Computed values

compound & space group & method & remark & lowest Γ-point phonon frequency excluding acoustic modes (imaginary reported as negative) [cm^-1] \\
\hline
Ni$_{9}$Ir$_{2}$Cr & P4/mmm, tetragonal & hybrid DFT (HSE06) & doubtful & -299.9 \\
V2RhPt & P4/mmm & PET-OMat-S (machine-learned potential) & - & 92.27 \\
ScSbSeTe$_{2}$ & R3m, rhombohedral & rVV10 & - & 20.95 \\
CsNa2Bi & Fm-3m & DFT-LDA & - & 56.18 \\
Ni$_{4}$MnGe$_{6}$ & I$\bar{4}$2m, tetragonal & DFT (PBEsol) & - & 33.26 \\
Si$_{2}$H$_{2}$Cl$_{4}$ & P2$_{1}$/c, monoclinic & HSE06+D3 & - & 32.16 \\
GdSbO$_{4}$ & I4$_{1}$/a, tetragonal & MACE-MPA-0+D3(BJ) (machine-learned potential) & - & 73.15 \\
NbYSe$_{4}$ & I4$_{1}$/a, tetragonal & MACE-MPA-0+D3(BJ) (machine-learned potential) & - & -37.93 \\
AlFeRuTa & F$\bar{4}$3m, cubic & optB88-vdW & - & 182.6 \\
AlRuMg & Amm2, orthorhombic & DFT (PBEsol) & - & 82.34 \\
MgGaZn$_{2}$ & Pmma, orthorhombic & DFT (PBEsol) & - & 75.32 \\
PtIrZn$_{6}$ & P4/mmm, tetragonal & SevenNet-l3i5 (machine-learned potential) & - & 57.82 \\